Calculated properties

With DFT-r2SCAN, we obtain for Ba2SrHf2O7 (I4/mmm) an electron mass (in the ab plane) of 0.96 m_e and an electron mass (along c) of 2.8 m_e.

With r2SCAN+rVV10, we obtain for NaGeAs3 (P21/m) a calculated band gap of 0.5 eV.

With r2SCAN+U, we obtain for LiMn3(HPO4)2(PO4) (C2/c, no. 15) an energy above hull of 8 meV/atom and a density of 3.40 g/cm³.

With DFT-HSE06, we obtain for InVCl4 (C2/c, no. 15) a calculated band gap of 1.7 eV.

With r2SCAN+rVV10, we obtain for KGaCl4 (potassium tetrachlorogallate) (Pnna, no. 52) a quadrupole coupling size (Ga) of 5.77 MHz and a highest NQR line (Ga) of 3.00 MHz.

With DFT-r2SCAN, we obtain for ThB12H12 (Cc, no. 9) an electron mass (at 27° from the normal to the bc plane) of 3.7 m_e, an electron mass (along b) of 4.1 m_e and an electron mass (at 7° from [10−1]) of 6.5 m_e.

With DFT-r2SCAN, we obtain for YMg9Zn2 (I41/amd) a plasma frequency of 3.30 eV, a rms Fermi velocity of 4.70 ×10⁵ m/s, a resistivity times mean free path of 23.2 ×10⁻¹⁶ Ω m², a lowest plasma frequency of 3.17 eV, a highest plasma frequency of 3.55 eV and a resistivity times mean free path along best axis of 20.0 ×10⁻¹⁶ Ω m².

With DFT-r2SCAN, we obtain for CaAg3 (R-3m, no. 166) an elastic constant (C11) of 99.1 GPa, an elastic constant (C12) of 52.6 GPa, an elastic constant (C13) of 50.0 GPa, an elastic constant (C33) of 117 GPa, an elastic constant (C44) of 21.1 GPa and an elastic constant (C14) of 4.8 GPa.

Calculations on Y3Rh2Sn7 (Cmmm, no. 65) with DFT-r2SCAN yield a colour CIELAB (L*) of 80, a colour CIELAB (a*) of -2, a colour CIELAB (b*) of 3 and a colour CIELAB (C*) of 3.

With DFT-r2SCAN, we obtain for BaPd2InSi (P4/nmm) a colour CIELAB (L*) of 83, a colour CIELAB (a*) of -8, a colour CIELAB (b*) of 21 and a colour CIELAB (C*) of 23.

With r2SCAN+rVV10, we obtain for RbTlSiS3 (C2/m, no. 12) a volume of 28 Å³ per atom.

Calculations on Ca2MgPd4As3 (P-4m2, no. 115) with DFT-r2SCAN yield a calculated band gap of 0.0 eV.

With DFT-r2SCAN, we obtain for NbRh2Ir (P4/mmm) a formation energy of -0.6 eV per atom.

Calculations on Hf4Ni3Al16 (P4/mmm, no. 123) with DFT-r2SCAN yield a width of hyperbolic range of 0.00 eV and a mean interband ε2 from 800 to 2500 nm of 45.

With DFT-r2SCAN, we obtain for Zr12IrIn3 (P4/mmm) an interband ε2 (3 eV) of 13 and an interband ε2 (5 eV) of 8.4.

Calculations on Ca3Pd2Ga9 (Immm) with DFT-r2SCAN yield a reflectance (450 nm) of 58 %, a reflectance (550 nm) of 61 %, a reflectance (633 nm) of 63 % and a reflectance (650 nm) of 63 %.

Calculations on Tl4RhSbCl12 (P4/mmm, no. 123) with r2SCAN+rVV10 yield a mean electron effective mass of 0.88 electron masses.

With r2SCAN+rVV10, we obtain for BiGa2Te4 (I4/m, no. 87) a sizes of spin moments (with spin-orbit coupling, Bi) of 0.38 μB.

With DFT-r2SCAN, we obtain for Ru2AlSb (Fm-3m, no. 225) an electrons per atom (filled shells, Ru 4d) of 7.7, a band centre from the Fermi level (filled shells, Ru 4d) of -3.16 eV, an electrons per atom (filled shells, Al 3p) of 2.0, a band centre from the Fermi level (filled shells, Al 3p) of -5.07 eV, an electrons per atom (filled shells, Sb 5s) of 1.3 and a band centre from the Fermi level (filled shells, Sb 5s) of -11.64 eV.

With r2SCAN+rVV10, we obtain for C5H16CdCl2O9P2 (P-1) a mean Bader basin volume (Cd) of 14.5 Å³, a mean Bader basin volume (H) of 4.9 Å³, a mean Bader basin volume (C) of 9.1 Å³, a mean Bader basin volume (P) of 3.4 Å³, a mean Bader basin volume (O) of 16.6 Å³ and a mean Bader basin volume (Cl) of 28.5 Å³.

Calculations on Hf2Ir3Pt3 (Pmmm, no. 47) with DFT-r2SCAN yield a resistivity times mean free path along worst axis of 15.8 ×10⁻¹⁶ Ω m².

With r2SCAN shifted to the HSE06 gap + SOC, we obtain for Na2ThUN4 (P2/m) a calculated onset above band gap of 0.33 eV, an onset of direct absorption at 10 per μm of 3.02 eV, a direct absorption at 589 nm of 0.095 per μm and an efficiency of an ideal solar cell 0.5 μm thick by direct absorption of 14.6 %.

Calculations on Yb2NpO6 (P4_2/mnm, no. 136) with r2SCAN+U yield a nearest neighbours (Np–O) of 2.07 Å and a nearest neighbours (Yb–O) of 2.22 Å.

With DFT-r2SCAN, we obtain for SrPt4Ag (F-43m, no. 216) a nearest neighbours (Pt–Pt) of 2.69 Å, a nearest neighbours (Pt–Ag) of 3.16 Å and a nearest neighbours (Sr–Pt) of 3.16 Å.